{"formula": "aluminum nitride (AlN)", "case": "(Ca_Al + Ca_Al) complex, charge 0, spin 1, about C1 symmetry, nucleus: Ca with 4 N at 2.18 to 2.25 Å, part of the defect, 2.21 Å from the atom with the most spin", "xc": "DFT-HSE06", "remark": "the isotropic part lacks core polarization", "isotropic hyperfine coupling constant a_iso of ⁴³Ca [MHz]": -8.61, "anisotropic ⁴³Ca hyperfine constant b (A∥ = a + 2b) [MHz]": -4.05}
{"formula": "silicon (Si)", "case": "Caᵢ, charge 0, spin 1, about C3v symmetry, nucleus: Ca with 10 Si at 2.56 to 2.82 Å, part of the defect and with the most spin", "xc": "r²SCAN on HSE06 geometries", "remark": "probably depends on the cell's size; the isotropic part lacks core polarization", "isotropic hyperfine coupling constant a_iso of ⁴³Ca [MHz]": -0.46, "anisotropic ⁴³Ca hyperfine constant b (A∥ = a + 2b) [MHz]": 0.17}
{"formula": "sapphire (alumina)", "case": "(Ca_Al + F_O) complex, charge +1, spin 1/2, about C1 symmetry, nucleus: Ca with 5 O at 2.07 to 2.30 Å and 1 F at 2.10 Å, part of the defect, 4.06 Å from the atom with the most spin", "xc": "PBEsol on HSE06 geometries", "remark": "the isotropic part lacks core polarization", "isotropic hyperfine coupling constant a_iso of ⁴³Ca [MHz]": -6.81, "anisotropic ⁴³Ca hyperfine constant b (A∥ = a + 2b) [MHz]": -4.10}
{"formula": "monoclinic HfO2", "sg": "P21/c", "case": "Ca on Hf's site next to a vacancy of O, charge +1, spin 1/2, on the O site with 3 Hf at a mean 2.08 Å, about C1 symmetry, nucleus: Ca with 6 O at 2.20 to 2.32 Å, part of the defect, 2.26 Å from the atom with the most spin", "xc": "r²SCAN on HSE06 geometries", "remark": "this charge is never the stable one; the isotropic part lacks core polarization", "isotropic hyperfine coupling constant a_iso of ⁴³Ca [MHz]": 2.62, "anisotropic ⁴³Ca hyperfine constant b (A∥ = a + 2b) [MHz]": -0.62}